At the optB86b-vdW on r2SCAN geometries level, Al migration by the vacancy mechanism in Mo (space group Im-3m) (on Mo's site, paired with a vacancy of Mo) (remark: the same calculation in r2SCAN missed its lab check on differences between solutes) shows an activation energy of diffusion with equilibrium vacancies of 4.16 eV and a diffusion activation energy at constant vacancy concentration of 1.26 eV. At the r2SCAN (VASP) level, Ge replacing Al at the coherent twin interface with (111) twin plane in Al (space group No. 225) shows a relaxation volume Ω$_{rel}$ in the bulk-like region distant from the fault of 1.6 Å^3. At the DFT (r2SCAN) level, an O atom (bonded to 2 In and 2 Zn at 1.98 to 2.12 Å) in a-InGaZnO (In:Ga:Zn = 2:1:2) (melt-quench model no. 2, without defects) (remark: such values missed their lab check; a learned potential made the glass) shows a ¹⁷O quadrupole coupling C_Q (eQV_zz/h) of 3.15 MHz and an electric field gradient asymmetry parameter of 0.73. According to rev-vdW-DF2//r2SCAN+rVV10, the reaction O-H* + Hf(NMe2)4 → O-Hf(NMe2)3* + HNMe2 (Hf(NMe2)4 = tetrakis(dimethylamido)hafnium) at a full inhibitor layer of methanesulfonic acid (bound by MeSO3H + OH* → CH3SO3* + H2O; 3.4 per nm²), less one molecule per cell, on amorphous SiO$_2$ with 4.1 OH per 100 Å² of surface (1.45 nm² surface unit cell) (remark: not checked against measurements; one patch of a glass that a learned potential made; the slab has a lower form) has a reaction energy with the products still adsorbed, referenced to the separated reactants of -0.76 eV and a ΔE, separated reactants → separated products of -0.45 eV. According to HSE06 on r2SCAN geometries, a Zn atom (bonded to 4 O; to 5 O without the defect; 2.33 Å from the defect) at an O vacancy holding one H (charge -1; as H on metal; the missing O was bonded to 1 In, 1 Ga and 2 Zn; nearest metals Zn at 2.0 Å, Ga at 2.0 Å, In at 2.1 Å, Zn at 2.3 Å and Zn at 3.4 Å) in amorphous In-Ga-Zn oxide (In:Ga:Zn = 1:1:2) (remark: such values missed their lab check; a learned potential made the glass; it may ionize in a larger cell; metals trap two of the electrons, and in HSE06 such forms are almost never as stable as charge +1) has an electric quadrupole interaction constant C_Q(⁶⁷Zn) of 23.7 MHz. According to PBE0-D3(BJ)//ωB97X-D3(BJ), dissociative electron ionisation of an isolated MoH$_2$ molecule into MoH⁺, atomic hydrogen and 2 outgoing electrons (remark: not checked against measurements) has a thermodynamic energy threshold E$_{thr}$ at 0 K of 10.02 eV. According to LAK on r2SCAN geometries, an O atom (bonded to 1 In, 1 Ga and 1 Zn; to 2 In, 1 Ga and 1 Zn without the defect; 1.54 Å from the defect) at an O vacancy holding one H (charge +1; as H on metal; the missing O was bonded to 1 In and 2 Zn; nearest metals Zn at 1.5 Å, Zn at 1.6 Å, In at 2.5 Å, Ga at 2.9 Å and Zn at 3.4 Å) in amorphous InGaZnO$_4$ with a low mass density of 5.53 g cm⁻³ (remark: such values missed their lab check; a learned potential made the glass) has a ¹⁷O quadrupole coupling C_Q (eQV_zz/h) of 5.13 MHz. According to hybrid DFT (HSE06), an Al atom (bonded to 5 O at 1.81 to 1.92 Å; 0.5 Å into the amorphous Al2O3 from the interface) in a stack of a-HfO$_2$/a-Al$_2$O$_3$ stack (remark: one small model of the interface) has an aluminum partial atomic charge (IAO scheme, ground state) of 1.28 e. At the r2SCAN + SOC + Boltzmann transport with a constant relaxation time level, SrIn$_3$ (space group No. 194) (r2SCAN-relaxed structure) (remark: the same calculation in r2SCAN missed its lab check on Hall coefficients for a constant mean free path) shows an ordinary R$_H$ at 295 K (H ∥ a, low-field limit, negative if electron-like) of 0.739 ×10⁻¹⁰ m³/C, an ordinary Hall coefficient R$_0$ in the low-field limit (T = 295 K, H ∥ c, negative for electrons) of 5.53 ×10⁻¹⁰ m³/C and an orientationally averaged weak-field ordinary Hall coefficient at 295 K of 2.34 ×10⁻¹⁰ m³/C. At the harmonic transition-state theory on rev-vdW-DF2 level, the reaction SiI* → I* + Si* on Si/Ti-terminated C54-TiSi2(131) (axes a < b < c) (remark: this method missed its lab check on barriers; the surface itself rearranges) shows a log10 of the forward rate constant in s⁻¹ at 200 °C of 10.3, a log10 of the forward rate constant in s⁻¹ at 300 °C of 10.8 and a log10 of the forward rate constant in s⁻¹ at 400 °C of 11.1. According to TASK, near-interface O vacancy in Al$_2$O$_3$/GaN(0001) (N-face (000-1) GaN/a-Al$_2$O$_3$ interface 2, site 2.9 Å into the Al$_2$O$_3$, bonded to 3 Al) (remark: one site in one model; a metastable level in HSE06; the same calculation in HSE06 missed its lab check) has a thermodynamic charge-state transition energy (+1/0) from the valence band top of GaN of 1.05 eV. According to ωB97M-V//r2SCAN+rVV10, HfCp2Cl2 adsorbed on amorphous HfO2 with 6.7 OH per nm² (coverage 0.84 per nm², intact) (remark: not checked against measurements; one small patch, and a learned potential made the glass) has an E$_{ad}$ (negative values indicate attraction to the surface) of -1.51 eV. According to DFT (r2SCAN), tetragonal (P42/nmc) ZrO2 (clamped to the polar phase's (001) plane at -3% biaxial strain, in its own lowest orientation) (remark: the same calculation in r2SCAN+rVV10 missed its lab check) has an energy relative to the polar orthorhombic Pca2_1 film of -7.3 meV per formula unit. According to rev-vdW-DF2, B2(a) → 2 B(a) over Rh(211) (remark: not checked against measurements) has a reaction energy with each species adsorbed separately of -1.17 eV. According to vdW-DF2, hexafluoroacetylacetone (enol) adsorbed on bare Ru(0001) (undissociated, 0.99 molecules/nm²) has a shortest O-Ru bond length between adsorbate and surface of 2.10 angstrom. At the DFT (r2SCAN) level, an O atom (bonded to 2 Ga and 1 Zn; 2.94 Å from the defect) at an O vacancy (charge 0; the missing O was bonded to 3 Ga; nearest metals Ga at 1.5 Å, Ga at 1.7 Å, Ga at 2.6 Å, Ga at 3.4 Å and Zn at 3.4 Å) in a-InGaZnO (In:Ga:Zn = 1:2:1) (remark: such values missed their lab check; a learned potential made the glass) shows a ¹⁷O quadrupole coupling C_Q (eQV_zz/h) of 5.74 MHz and an electric field gradient asymmetry parameter of 0.30. At the DFT (r2SCAN) level, Si-doped m-Hf$_{0.5}$Zr$_{0.5}$O$_2$ (P21/c), 6.25 cat% Si (coherent with the (111) plane of the polar phase at -2% biaxial strain, in its own most stable orientation, one SQS supercell (Hf$_{15}$Zr$_{15}$Si$_2$O$_{64}$)) (remark: not checked against measurements; the monoclinic phase is strongly distorted) shows an energy relative to the polar orthorhombic Pca2_1 film of -39.2 meV per formula unit. According to ωB97M-V//ωB97X-D3(BJ), WHCl$_5$⁻(g) → WHCl$_4$(g) + Cl⁻(g) (remark: not checked against measurements) has an energy of dissociation at 0 K of 2.45 eV. According to r2SCAN with a full core hole, an O atom (neighbours Ga at 1.87 Å (which has 4 O), In at 2.17 Å (5 O), In at 2.21 Å (6 O); 2.96 Å from the defect) at an O vacancy (charge 0; the missing O was bonded to 1 In, 1 Ga and 2 Zn; nearest metals Ga at 1.7 Å, Zn at 1.8 Å, Zn at 1.9 Å, In at 2.6 Å and Ga at 3.3 Å) in a-InGaZnO (In:Ga:Zn = 3:1:2) (broadened by 1 eV, energy scale aligned to the experimental peak of ZnO) (remark: such values missed their lab check; a learned potential made the glass) has an O K-edge onset energy (σ = 0.25 Mb) of 531.53 eV, an O K-edge XAS centroid (528–548 eV) of 538.28 eV, a position of the 1st of 2 absorption peaks at the O K edge of 534.2 eV and an E$_{peak}$ (O K-edge XAS, 2nd of 2 peaks) of 537.5 eV. According to DFT-PBEsol, Ce-doped m-ZrO$_2$ (P21/c), 6.25 cat% Ce (coherent with the (001) plane of the polar phase at -2% biaxial strain, in its own most stable orientation, one SQS supercell (Zr$_{30}$Ce$_2$O$_{64}$)) (remark: not checked against measurements) has a direction-averaged clamped-strain static permittivity of 20.5, an out-of-plane static dielectric constant (constant strain, long axis parallel to the film normal, twofold axis perpendicular to it) of 17.4, a mean optical dielectric constant of 5.47, a lowest principal clamped static permittivity ε^S of 17.2, a middle principal static relative permittivity at fixed strain of 21.4 and a greatest principal value of the static relative permittivity tensor at zero strain change of 22.7. At the HSE06 on r2SCAN geometries level, the intrinsic stacking fault on (111) in AlAs (space group F-43m) (under 2% compressive biaxial strain in the plane) shows a −eΔφ across the fault, going toward the cation face (φ = electrostatic potential) of 0.036 eV. According to harmonic transition-state theory on RPBE//rev-vdW-DF2, the reaction Mo(PF3)6* → Mo(PF3)5* + PF3* on Si-terminated tetragonal MoSi2(112) precovered with 15.7 Si per nm² (1.65 nm² surface supercell) (remark: the surface itself rearranges; the layer rearranges into a lower form than its reference; the search may have missed a lower arrangement of the layer; the layer is metastable) has a log10 of the forward rate constant in s⁻¹ at 200 °C of -2.2, a log10 of the forward rate constant in s⁻¹ at 300 °C of 0.5, a log10 of the forward rate constant in s⁻¹ at 400 °C of 2.4, a log10 of the reverse reaction rate per site in s⁻¹ at unit coverages and 300 °C of 3.2 and a log10 of the reactive sticking coefficient at 300 °C of -16.3. According to DFT (r2SCAN), wurtzite AlN co-doped with Zn (16.7% of cation sites) and Ti (16.7% of cation sites) ((0001) film, biaxial strain ε = -3%, one quasi-random cation arrangement in an Al$_{32}$Zn$_8$Ti$_8$N$_{48}$ cell) (remark: the same calculation in r2SCAN+rVV10 missed its lab check) has a kt² of 1.7 %. According to LAK on r2SCAN geometries, a Zn atom (bonded to 3 O; to 4 O without the defect; 3.90 Å from the defect) at an O vacancy (charge 0; the missing O was bonded to 4 Zn; nearest metals Zn at 1.5 Å, Zn at 1.6 Å, Zn at 2.3 Å, Zn at 2.4 Å and Zn at 3.6 Å) in amorphous Ga-Zn mixed oxide with a molar Ga-to-Zn ratio of 1:5 (remark: such values missed their lab check; a learned potential made the glass) has an electric quadrupole interaction constant C_Q(⁶⁷Zn) of 46.0 MHz. According to transition-state theory on optB88-vdW//r2SCAN+rVV10, the reaction Si-H* + HfCl4 → Si-HfCl3* + HCl on β-Si3N4(0001) with 6.0 Si-H and 6.0 NH per nm² (1.50 nm² cell, gas at 10 Pa) (remark: r2SCAN+rVV10 missed its lab check on sticking probabilities; with estimated vibrations) has a log10[k(250 °C)/s⁻¹] for the adsorbed precursor state reacting of -10.7. According to PBE0-D3(BJ)/SMD//B3LYP-D4 with no outer waters, [CdF$_2$(H$_2$O)$_4$](aq) + F⁻(aq) ⇌ [CdF$_3$(H$_2$O)$_2$]⁻(aq) + 2 H$_2$O (remark: the same calculation in ωB97M-V/SMD missed its lab check; the method's mean absolute error on like measurements is 8.8 log units) has a binding constant expressed as log10 K at 25 °C of 10.3. At the transition-state theory on HSE06-D3(BJ)//r2SCAN+rVV10 level, the reaction acetone → acetone* (bound by its C and its O) on amorphous Al$_2$O$_3$ with 7.2 OH per 100 Å² of surface (1.11 nm² surface unit cell, gas-phase pressure of 10 Pa) (remark: r2SCAN+rVV10 missed its lab check on sticking probabilities; a lower path may exist; includes a surface proton's move; one patch of a glass that a learned potential made; the slab has a lower form) shows an activation energy for reaction out of the adsorbed state from the Arrhenius equation at 250 °C of 1.15 eV, a log10[k(250 °C)/s⁻¹] for the adsorbed precursor state reacting of 0.9 and a log10 of the forward turnover frequency in s⁻¹ at 250 °C, neglecting the reverse reaction of -3.1. According to harmonic transition-state theory on optB88-vdW//rev-vdW-DF2, the reaction Ir(Me-amd)* → Ir* + Me-amd* on Ir(111) (Me-amd: N,N'-dimethylacetamidinate) (remark: the same calculation in rev-vdW-DF2 missed its lab check on barriers) has a log10 of the forward rate constant in s⁻¹ at 200 °C of 5.0, a log10 of the forward rate constant in s⁻¹ at 300 °C of 6.0, a log10 of the forward rate constant in s⁻¹ at 400 °C of 6.8 and a log10 of the reverse reaction rate per site in s⁻¹ at unit coverages and 300 °C of 9.9. At the RPBE//rev-vdW-DF2 level, SiHN(C(CH$_3$)(NCH(CH$_3$)$_2$))(CH(CH$_3$)$_2$)* → SiN(C(CH$_3$)(NCH(CH$_3$)$_2$))(CH(CH$_3$)$_2$)* + H* on the Ni/Si-terminated NiSi(111) surface (remark: the surface itself rearranges) shows an activation energy from the adsorbed reactant of 0.05 eV. At the r2SCAN+rVV10 level, AlMe3 adsorbed on Si(100)-(2×1), with one NH2 and one H on each dimer, and every NH2 on the same side of the row (undissociated, 0.85 molecules/nm²) (remark: not checked against measurements) shows an E$_{ads}$ (vs. ½ Al2Me6) of -0.80 eV. At the rev-vdW-DF2 level, pseudomorphic W on Rh(110) (remark: the same calculation in r2SCAN+rVV10 missed its lab check on wetting) shows a film growth energy per atom for ML 1 with unstrained bulk metal as the reference (negative sign = wetting) of 0.32 eV, a per-atom energy of added monolayer 2 with the unstrained bulk metal as zero of 0.39 eV, a per-atom energy of added monolayer 3 with the unstrained bulk metal as zero of 0.36 eV, a Δγ for the first monolayer, bulk-metal reference of 0.51 J/m2, a cohesive energy per atom of the first monolayer on the substrate, including film–substrate bonding, vs. free atoms (positive = bound) of 8.41 eV and an overlayer-to-subsurface energy difference per atom, E$_{sub}$ − E$_{surf}$, for the first ML capped by one substrate layer of -0.96 eV. According to r2SCAN-D4/SMD//B3LYP-D4 with no outer waters, the aqueous-phase ligand exchange equilibrium [Ga(NH$_3$)(H$_2$O)$_5$]³⁺ + NH$_3$ ⇄ [Ga(NH$_3$)$_2$(H$_2$O)$_4$]³⁺ + H$_2$O (remark: the same calculation in ωB97M-V/SMD missed its lab check; the method's mean absolute error on like measurements is 8.8 log units) has a binding constant expressed as log10 K at 25 °C of 7.6.